| Formula | Case | Functional | Remark | Result |
|---|---|---|---|---|
| the gas-phase dissociative electron attachment e⁻ + AsH(CF3) → As(CF3)⁻ + H | - | ωB97M-V//ωB97X-D3(BJ) | not checked against measurements | thermodynamic threshold (T = 0 K) 1.17 eV |
| low-density amorphous InGaZnO4 (5.24 g/cm³) with one O atom replaced by N | at an O site originally bonded to Ga at 1.81 Å, Ga at 1.85 Å, Zn at 2.01 Å | r2SCAN | a learned potential made the glass; not checked against measurements, and a related check on crystals missed; a single hole may be bound too weakly; one site in one model; may include the glass's own relaxation | donor level (+/0) below Ec 1.19 eV; donor level (+/0) above Ev 0.16 eV |